1. AlBa2GaPt6 (space group #166): r2SCAN imaginary part of the interband dielectric function at 3 eV 13, imaginary part of the interband dielectric function at 5 eV 5.4
2. AlS2Te (space group #166): r2SCAN imaginary part of the interband dielectric function at 3 eV 7.1, imaginary part of the interband dielectric function at 5 eV 3.6
3. In3O6Sn (space group #148): r2SCAN imaginary part of the interband dielectric function at 0.5 eV 0.08, imaginary part of the interband dielectric function at 0.75 eV 0.04, imaginary part of the interband dielectric function at 1 eV 0.06, imaginary part of the interband dielectric function at 1.25 eV 0.10, imaginary part of the interband dielectric function at 1.5 eV 0.13, imaginary part of the interband dielectric function at 2 eV 0.11
4. L12 Co3W: r2SCAN imaginary part of the interband dielectric function at 0.5 eV 11, imaginary part of the interband dielectric function at 0.75 eV 28, imaginary part of the interband dielectric function at 1 eV 56, imaginary part of the interband dielectric function at 1.25 eV 52, imaginary part of the interband dielectric function at 1.5 eV 59, imaginary part of the interband dielectric function at 2 eV 63
5. HfNTaZr2 (space group #123): r2SCAN imaginary part of the interband dielectric function at 0.5 eV 24, imaginary part of the interband dielectric function at 0.75 eV 28, imaginary part of the interband dielectric function at 1 eV 29, imaginary part of the interband dielectric function at 1.25 eV 35, imaginary part of the interband dielectric function at 1.5 eV 32, imaginary part of the interband dielectric function at 2 eV 22
6. BaGeInRh (space group #129): r2SCAN imaginary part of the interband dielectric function at 0.5 eV 30, imaginary part of the interband dielectric function at 0.75 eV 34, imaginary part of the interband dielectric function at 1 eV 25, imaginary part of the interband dielectric function at 1.25 eV 22, imaginary part of the interband dielectric function at 1.5 eV 18, imaginary part of the interband dielectric function at 2 eV 9.7
7. Ce4Rh12Si (space group #229): r2SCAN imaginary part of the interband dielectric function at 0.5 eV 86, imaginary part of the interband dielectric function at 0.75 eV 44, imaginary part of the interband dielectric function at 1 eV 35, imaginary part of the interband dielectric function at 1.25 eV 31, imaginary part of the interband dielectric function at 1.5 eV 28, imaginary part of the interband dielectric function at 2 eV 20
8. AlFeV6 (space group #200): r2SCAN imaginary part of the interband dielectric function at 3 eV 19, imaginary part of the interband dielectric function at 5 eV 10
9. B2TiW2 (space group #127): r2SCAN imaginary part of the interband dielectric function at 3 eV 15, imaginary part of the interband dielectric function at 5 eV 13
10. skutterudite As12PrRu4: r2SCAN imaginary part of the interband dielectric function at 3 eV 22, imaginary part of the interband dielectric function at 5 eV 14
11. La2Rh2Sn (space group Immm): r2SCAN imaginary part of the interband dielectric function at 3 eV 18, imaginary part of the interband dielectric function at 5 eV 8.4
12. ScFeIr (space group Imma): r2SCAN imaginary part of the interband dielectric function at 3 eV 17, imaginary part of the interband dielectric function at 5 eV 8.4